thallium vanadium chloride TlVCl3 (P63/mmc, #194) by HSE06 → max abs(m) in V atomic spheres 2.42 Bohr magnetons
Ta2WO6 (P42/mnm) by HSE06 → max abs(m) in W atomic spheres 0.98 Bohr magnetons
CsCuVCl6 (C2) by HSE06 → max abs(m) in V atomic spheres 1.73 Bohr magnetons, max abs(m) in Cu atomic spheres 0.66 Bohr magnetons
CuFe2As2O10H2 (P-1, #2) by HSE06 → max abs(m) in Fe atomic spheres 4.00 Bohr magnetons, max abs(m) in Cu atomic spheres 0.77 Bohr magnetons, max abs(m) in O atomic spheres 0.11 Bohr magnetons
rubidium sodium iron chloride Rb3NaFe2Cl8 (C2/m, #12) by HSE06 → max abs(m) in Fe atomic spheres 3.46 Bohr magnetons
Rb2TcO4 (Pnma) by HSE06 → max abs(m) in Tc atomic spheres 0.42 Bohr magnetons
cesium chromium oxide Cs6Cr2O7 (P21/c, #14) by HSE06 → max abs(m) in Cr atomic spheres 1.50 Bohr magnetons
Cr2O(PO4)2 (Pnma) by HSE06 → max abs(m) in Cr atomic spheres 1.96 Bohr magnetons, max abs(m) in O atomic spheres 0.14 Bohr magnetons